formula, space group, system, theory, remark, result, expt.
cubic double perovskite ZnUBa2O6, -, (001) in-plane biaxial strain of +4.5%, hybrid DFT (HSE06), -, calculated band gap 3.5 eV, -
Ga2Al2N3As, Cm, -, DFT (r2SCAN), -, calculated band gap 0.0 eV, -
monoclinic Sn2CaO5, C2/c, -, DFT (PBEsol), -, electron effective mass 0.29 m_e, -
trigonal W3TiS4Se4, P3m1, -, DFT-LDA, doubtful: it includes the strain energy of another functional's geometry, formation energy -0.9 eV/atom, -
monoclinic Sr4GeSeBr2, P2/m, -, hybrid DFT (HSE06), -, onset of strong absorption (10 per μm) 1.600 eV; reflectance at 589 nm 22.87 %; refractive index at 589 nm 2.593; extinction coefficient at 589 nm 0.734; refractive index at 193 nm 1.822; extinction coefficient at 193 nm 0.932, -
rhombohedral Sn3TeSe5, R3, -, r2SCAN-L, -, electron effective mass 0.32 m_e, -
post-perovskite Fe2O3, -, "(001) in-plane biaxial strain of -2.4%, no out-of-plane cell relaxation", DFT (PBEsol), -, magnetic moment 1.2 μB/atom, "unstrained Fe2O3 (γ, defect spinel, Fd-3m): saturation moment per atom 0.472 μB (4.2 K)"
tetragonal ZnPdCs2Br6, I4/mmm, -, hybrid DFT (HSE06), -, calculated band gap 2.5 eV, -
hexagonal MoZrSi, P-62m, -, PET-OMat-S (machine-learned potential), -, lowest optical phonon at the zone centre (negative if imaginary) 128.7 cm⁻¹, -
tetragonal Ga2Y2Ge2N, I4/mmm, -, PET-OMAD-S (machine-learned potential), -, bulk modulus 86 GPa, -
MgBi2Te4, R-3m, -, HSE06+D3(BJ), -, calculated smallest direct gap 1.168 eV, -
Mg4NiRhCo2Sb4, I222, -, DFT (PBEsol), -, lattice constant a 5.959 Å; lattice constant b 5.963 Å; lattice constant c 12.31 Å; density 6.556 g/cm³; mean distance to the nearest neighbour 2.621 Å, -
orthorhombic Sc2Se3, Immm, -, DFT (r2SCAN), -, density 3.314 g/cm³; mean distance to the nearest neighbour 2.526 Å; lattice constant a 4.028 Å; lattice constant b 6.930 Å; lattice constant c 11.73 Å; mean distance from the Sc site to its 6 nearest neighbours 2.884 Å, "Sc2Se3 (Sc2S3 type, orthorhombic, Fddd): density 4.55 g/cm³ (298 K)"
tetragonal Mo5Ti3, P4/mmm, (110) in-plane biaxial strain of +2.4%, PET-OMat-S (machine-learned potential), -, volume 16 Å³/atom, -
rhombohedral GaIn6Sb7, R3, -, MACE-MPA-0 (machine-learned potential), without LO-TO splitting, highest zone-center phonon 193 cm-1, -
BaCu2Se2, Pnma, +3% biaxial strain in the (001) plane, hybrid DFT (HSE06), -, onset of strong absorption (10 per μm) 2.812 eV; reflectance at 589 nm 25.45 %; refractive index at 589 nm 3.019; extinction coefficient at 589 nm 0.213; refractive index at 193 nm 2.046; extinction coefficient at 193 nm 1.414, -
orthorhombic NiCoFe2Ge8, Immm, (010) in-plane biaxial strain of +0.8%, SevenNet-0 (machine-learned potential), -, volume 17 Å³/atom, -
orthorhombic Cd4OS3, Pmn21, "uniaxial strain ∥ [100]: +3%, transverse dimensions constant", TM, -, calculated band gap 0.7 eV, -
tetragonal ordered ZrW0.5Mo0.5, P4mm, -, DFT (PBEsol), -, formation energy 0.0 eV/atom, -
orthorhombic Mn2MgSeTe2, Immm, -, MVS, not the ground state, calculated band gap 0.0 eV, -
rhombohedral LiNO3, R-3c, "uniaxial strain ∥ [1-100]: +1.5%, transverse dimensions constant", HSE06@PBE, -, calculated band gap 5.2 eV, -
Au2CdZn, I4/mmm, -, DFT (r2SCAN), -, formation energy -0.2 eV/atom, -
Sb7O5F11, C2, at 5 GPa, DFT (r2SCAN), doubtful, hole mass (harmonic mean over directions) 4.861 m_e, -
PbCdSn2Se4, P2/m, -, DFT (r2SCAN), -, volume 27 Å³/atom, -
orthorhombic V3GeO8, Immm, -, SCAN, -, magnetic moment 0.2 μB/atom, -
tetragonal In4Ti5, I4/mmm, applied [100]–[001] shear of +4.5%, PET-OMat-S (machine-learned potential), -, energy relative to the unstrained cell 4.827 meV/atom; shear stress 2.502 GPa, -
CsCoS2, R3m, -, DFT (r2SCAN), doubtful, electron effective mass 0.60 m_e, -
cubic AgPd7, Fm-3m, -, hybrid DFT (HSE06), -, formation energy 0.0 eV/atom, -
trigonal Al3In3P5Sb, P3m1, -, TM, -, calculated band gap 0.0 eV, -
trigonal Er2CCl2, P-3m1, -, HISS, -, calculated band gap 0.2 eV, -
La3Y2AlO9, P3m1, -, M11, -, calculated smallest direct gap 9.745 eV, -
hexagonal AlNb4GeC2, P-6m2, -, DFT (PBEsol), -, calculated band gap 0.0 eV, -